Calculated properties

Cl diffusing along a symmetric Σ5 (310)[001] tilt boundary in BCC tungsten by RPBE (remark: the same calculation in r2SCAN missed its lab check) → energy of the segregated solute minus that at its most stable site in bulk W -1.87 eV